CuBe₂BS₄ (I-42m), temperature: 300 | Boltzmann equation in the hybrid HSE06 | directionally averaged HSE06 κ_L at 300 K 21.2 W/mK | smallest principal value of the HSE06 BTE lattice thermal conductivity tensor at 300 K 20.67 W/mK | lattice thermal conductivity anisotropy ratio κ_max/κ_min at 300 K (BTE, HSE06) 1.08 | mean frequency-normalised phonon linewidth at 300 K from HSE06 Boltzmann transport 0.82 % | ratio of coherences' conductivity κ_C to total lattice thermal conductivity at 300 K (Boltzmann equation, HSE06) 0.97 %
Au2Sn (P-3m1) | r2SCAN+rVV10 | transport spin polarization (negative if minority spins dominate) 0.00 % | √⟨v_F²⟩ 13.69 10⁵ m/s | lowest plasma frequency ω_p along any direction 8.34 eV | ρ_0λ 9.2 10⁻¹⁶ Ω m² | ρλ along the best axis 8.9 10⁻¹⁶ Ω m² | resistivity times electron mean free path along the axis where the product is largest 9.9 10⁻¹⁶ Ω m²
GeTe₂ (germanium ditelluride) (Fdd2), (100) face | r²SCAN | surface energy γ 0.23 J m-2
Cu₂Ta₃NbO₁₁ (P2₁) | r2SCAN+U | four-phonon contribution to the total scattering rate of heat-carrying phonons at 300 K (BTE, r2SCAN+U) 12.9 %
V₃BN (Pnma) | r²SCAN | magnetic moment per atom 0.00 Bohr magnetons per atom
ThMn₃CoP₁₂ (R-3) | r²SCAN | bulk modulus B 155 GPa
GeSiAs2 (R3m) | DD-RSH-CAM with spin-orbit coupling | computed E_g^dir − E_g (DD-RSH-CAM) 1.08 eV
Au3Sn2Si3P6 (I-43m) | r2SCAN+rVV10 | ρ 6.68 g/cm3 | decomposition energy (negative if stable) -5 meV/atom | atomization energy per atom 4.04 eV atom⁻¹